Computed values

At the HSE12s level, the (100) face of HfMoGe (Pnma) (10.4-Å-thick slab) (remark: doubtful: it includes the strain energy of another functional's geometry) shows a surface energy σ of 3.0 J/m2.

According to DFT (r2SCAN), a neutral magnesium vacancy defect (next to 3 Ga, 1 Mg and 12 Zn) in Mg3Zn8Ga (Cm) (36-site supercell) has a near-Fermi-level density of states (DOS, window half-width ≈ 0.4 eV) of 0.274 states/eV per atom.

At the DFT (r2SCAN) level, the (010) face of In4PAs3 (Cm) (8.5-Å-thick slab) shows an electron affinity (EA) of 4.0 eV.

At the GAM level, IrCo3Ni (Cm) shows a cell volume per atom of 12 A^3/atom.

According to GFN1-xTB (tight binding), Sn3SiGe (Imm2) has a Sn3Si2–Sn3Ge2 mixing energy (Imm2 endmembers as reference) of -73.97 meV per atom.

At the hybrid DFT (HSE06) level, the (100) face of FrCuO (Cmcm) (9.1-Å-thick slab) shows an average distance from each atom to its closest neighbor of 2.254 Å, a film thickness measured between the outermost atomic centers of 6.046 Å and a shortest nearest-neighbor distance of 1.823 Å.

At the r2SCAN+D4 level, Cu3AgAl4O8 (R-3m) shows a me* of 0.67 mₑ.

According to hybrid DFT (HSE06), neutral antisite tin on the lead sublattice (site 2 of 3) in Pb3SnSe2Te2 (P4mm) (32-site supercell) has a calculated widest band gap in the vicinity of the Fermi level of 0.308 eV and a calculated E_LUMO − E_HOMO of 0.308 eV.

At the hybrid DFT (HSE06) level, Ba6Ga5N (R-3c) shows a ΔEf of -0.5 eV per atom.

At the BEEF-vdW level, a tellurium substitutional on sulfur in La8P3NS3 (R-3m) (1 in every 6 substituted) (remark: doubtful: it includes the strain energy of another functional's geometry) shows a substitution energy E_sub of 1.8 eV.

According to hybrid DFT (HSE06), a tantalum substitutional on niobium (next to 8 Mo and 6 Nb) in Nb4Mo5 (P-3m1) (1 in every 16 substituted) has a substitution energy E_sub of -0.2 eV.

According to hybrid DFT (HSE06), the (010) face of wurtzite-derived ZnTiN2 (6.5-Å-thick slab) has an electron affinity (EA) of 2.2 eV.

At the DFT (LDA) level, a neutral nickel vacancy defect (4-fold site) in TiCoNi2Si2 (P21/m) (24-site supercell) shows a near-Fermi-level density of states (DOS, window half-width ≈ 0.4 eV) of 0.702 states/eV per atom.

At the DFT (LDA) level, the (010) face of CrPdAs (Pnma) (7.5-Å-thick slab) shows a net magnetization of 1.0 μB/atom.

At the hybrid DFT (HSE06) level, neutral antisite scandium on the palladium sublattice (site 2 of 2) in ScHfPd6 (P63/mmc) (pure-element reservoirs, 32-atom supercell) (remark: doubtful: it includes the strain energy of another functional's geometry) shows an E_form of 0.9 eV.

According to SevenNet-0 (machine-learned potential), the (11-20) face of Ca2Au2AsSb (P3m1) (9.0-Å-thick slab) (remark: doubtful) has a surface energy σ of 0.4 J/m2.

At the hybrid DFT (HSE06) level, La2Fe2CSi2 (C2/m) shows a cell volume per atom of 17 A^3/atom.

According to PBEsol+DMFT, an arsenic substitutional on sulfur (site 1 of 3) in La3CrAlS7 (P63) (1 in every 14 substituted) has a max. long-lived d moment (PM state) of 3.712 Bohr magnetons and a largest equal-time local magnetic moment of any d shell of 3.860 Bohr magnetons.

At the BEEF-vdW level, a neutral nitrogen vacancy defect (next to 2 In, 2 Sc and 2 Y) in YSc4In3N8 (C2/m) (32-site supercell) shows a calculated E_LUMO − E_HOMO of 0.000 eV.

At the r2SCAN+D3(BJ) level, Na2HfI6 (R-3) shows a ΔEf of -1.5 eV per atom.

According to HISS, the neutral oxygen interstitial in V4PdS8 (I-4m2) (26-site supercell) has a M_tot per cell of 8.68 Bohr magnetons and a maximum local spin moment of 1.663 Bohr magnetons.

According to MS1, a (110) slab of LuCd (≈13-Å-thick layer) has a near-Fermi-level density of states (DOS, window half-width ≈ 0.2 eV) of 0.775 states/eV per atom.

At the PBEsol+DMFT level, MnWPtNi (Pmmm) shows a max. long-lived d moment (PM state) of 1.035 Bohr magnetons, a largest equal-time local magnetic moment of any d shell of 2.222 Bohr magnetons and a mass enhancement m*/m of 1.918.

At the PET-MAD-S 1.6 (machine-learned potential) level, NiAl2 (I4/mmm) shows a cell volume per atom of 15 A^3/atom.